{"formula": "SrNb2O3(PO4)2", "sg": "C2", "case": "ISPIN = 1", "xc": "r²SCAN", "cell volume per atom [Å³/atom]": 13.3}
{"formula": "LiGaSnS4", "sg": "I-4", "xc": "HSE06", "calculated band gap [eV]": 3.40}
{"formula": "osmium (0001) facet at a temperature of 230 °C, a pressure of 10000 Pa and a strain of +0.5%", "xc": "RPBE", "remark": "counted from water less hydrogen", "O adsorbate energy [eV]": -0.06}
{"formula": "RhPdAs", "sg": "Pnma", "case": "no spin", "xc": "r2SCAN+rVV10", "cell volume per atom [Å³/atom]": 14.9}
{"formula": "RbInO", "sg": "C2/m", "xc": "optB86b-vdW", "magnetic moment per atom [μB/atom]": 0.00}
{"formula": "Na2CdO2", "sg": "I4/mmm", "xc": "r2SCAN+rVV10", "magnetic moment per atom [μB/atom]": 0.00}
{"formula": "CoTh2N3", "sg": "Immm", "xc": "r2SCAN+rVV10", "formation energy from the elements [eV/atom]": -1.50}
{"formula": "carbon face of cubic (3C) SiC(111) strained by +1% with nitrogen on two thirds of the sites and CH3 on the rest", "xc": "r2SCAN", "ionization potential [eV]": 5.20, "χ [eV]": 3.55}
{"formula": "Ca2BiI", "sg": "R-3m", "case": "H_i", "xc": "the study of a defect (r2SCAN, against HSE06's band edges)", "formation energy of the defect with the Fermi level at mid-gap, under growth conditions that favour it [eV]": 1.15, "H⁺ interstitial formation energy at the top of the valence band (chemical potential from H2 gas) [eV]": 0.91}
{"formula": "LaOI (001) surface", "sg": "P4/nmm", "xc": "r2SCAN+rVV10", "γ_surf [J m⁻²]": 0.13}
{"formula": "CsLuO2", "sg": "P6_3/mmc", "xc": "HSE06", "calculated band gap [eV]": 4.02}
{"formula": "AlGaN of 90% aluminum composition grown at 715 °C and Δμ(N) = −1.1 eV with 10^19 silicon atoms per cm³", "xc": "r2SCAN (Freysoldt)", "remark": "the most electrons that any dose of the donor gives", "log10 doping limit (cm⁻³)": 15.16}
{"formula": "CoAcO3", "sg": "Pm-3m", "case": "(211) surface", "xc": "r²SCAN", "γ_surf [J m⁻²]": 1.10}
{"formula": "GaSb: GaSb with 2 Si added, and 1 Ga and 2 Sb removed, in charge state −2, structure d1a7f8", "xc": "PBEsol", "ΔE vs. initial structure [eV]": -0.40}
{"formula": "BaAlSiH", "sg": "P3m1", "xc": "r2SCAN+rVV10", "cell volume per atom [Å³/atom]": 21.0}
{"formula": "Th3Pt4Cu4", "sg": "Immm", "xc": "r²SCAN", "magnetic moment per atom [μB/atom]": 0.00}
{"formula": "HfO2: monoclinic HfO2 with 1 C and 4 H added, in charge state +2, structure d2ddad", "xc": "PBEsol", "ΔE vs. initial structure [eV]": -0.30}
{"formula": "AcPt2Pb2", "sg": "P4/nmm", "xc": "r²SCAN", "density [g/cm3]": 13.53, "energy relative to the most stable decomposition products [meV/atom]": 37, "atomisation energy per atom [eV/atom]": 4.79, "density of states at the Fermi energy [per eV per atom]": 0.61}
{"formula": "CaAlB3O7", "sg": "Cmme", "xc": "r²SCAN", "density [g/cm3]": 3.45, "energy relative to the most stable decomposition products [meV/atom]": -5, "atomisation energy per atom [eV/atom]": 6.63, "lab value": "density 3.37 g/cm³ (johachidolite)"}
{"formula": "Na2BaCe2As4", "sg": "R-3m", "xc": "r2SCAN+rVV10", "magnetic moment per atom [μB/atom]": 0.00}
{"formula": "AcRh3B", "sg": "Pm-3m", "case": "(111) surface", "xc": "RPBE", "ΔE_N (RPBE) [eV]": -0.70, "ΔE_O (RPBE) [eV]": -0.93, "difference in energy of adsorption (N minus O) at the GGA-RPBE level [eV]": 0.23}
{"formula": "ordered ZrTa0.5Nb0.5 (112) surface", "sg": "Immm", "xc": "r2SCAN+rVV10", "γ_surf [J m⁻²]": 1.92}
{"formula": "ordered Ba0.75Ca0.25Tb2PdO5", "sg": "I4/m", "xc": "r²SCAN", "cell volume per atom [Å³/atom]": 13.8}
{"formula": "ordered Ba0.5Ca0.5Rh2 (100) surface", "sg": "F-43m", "case": "another termination", "xc": "PBE", "γ_surf [J m⁻²]": 1.17}
{"formula": "CrTi6S8", "sg": "Pm", "xc": "r²SCAN", "formation energy from the elements [eV/atom]": -1.50}
{"formula": "ThCu2As2 (101) surface", "sg": "Pnma", "xc": "r2SCAN+rVV10", "γ_surf [J m⁻²]": 1.37}
{"formula": "LaRu2Ge2", "sg": "I4/mmm", "xc": "r²SCAN", "density [g/cm3]": 8.58, "energy relative to the most stable decomposition products [meV/atom]": -128, "atomisation energy per atom [eV/atom]": 5.59, "density of states at the Fermi energy [per eV per atom]": 0.38}
{"formula": "LaIrGe3", "sg": "I4mm", "case": "H_i", "xc": "r²SCAN", "interstitial hydrogen binding energy [eV]": -0.57, "volume change on inserting one H atom [Å³]": 3.6, "net cell magnetic moment change ΔM for one added H atom [μB]": 0.00}
{"formula": "BaCu2S2", "sg": "C2/m", "case": "gap: HSE06, wavelength: 589, thickness: 500", "xc": "an independent-particle absorption spectrum (r2SCAN, shifted to HSE06's gap)", "calculated blueshift of the optical absorption onset from the electronic band gap [eV]": 0.34, "polarization-dependent absorption edge shift [eV]": 0.57, "abs. coeff. (589 nm) [per μm]": 2.02, "theoretical maximum solar cell efficiency for a film 500 nm thick [%]": 19.0, "589 nm refractive index": 2.85, "double refraction for 589 nm light": 0.299}
{"formula": "K2SiAs2", "sg": "Ibam", "xc": "r2SCAN+rVV10", "density [g/cm3]": 2.94, "energy relative to the most stable decomposition products [meV/atom]": -87, "atomisation energy per atom [eV/atom]": 3.14}
{"formula": "NaCaPd2P2 (121) surface", "sg": "Pmc2_1", "xc": "r²SCAN", "γ_surf [J m⁻²]": 0.92}
{"formula": "KErTe2", "sg": "R-3m", "xc": "HSE06", "remark": "4f levels left out", "calculated band gap [eV]": 1.97}